DFT results

With r2SCAN meta-GGA, we obtain for tetragonal PdLi₂H₂ [I4/mmm, #139] an average Li vibrational frequency ω_av of 319 1/cm, an average Pd vibrational frequency ω_av of 116 1/cm and an average H vibrational frequency ω_av of 958 1/cm.

Calculations on BeSnN2 [I-42d] (at 600 K) with r2SCAN meta-GGA yield a cubic anharmonic force as a percentage of the harmonic force at classical thermal displacements of 19, a % of heat-carrying phonon scattering from 4ph processes of 4 and a Wigner coherence term as a percentage of total κ_L of 4.